{"formula": "lanthanum yttrium iron oxide (La₃YFe₄O₁₂)", "sg": "Im-3m, cubic", "xc": "DFT (LDA)", "remark": "doubtful: it includes the strain energy of another functional's geometry", "ΔEf [eV per atom]": -2.8}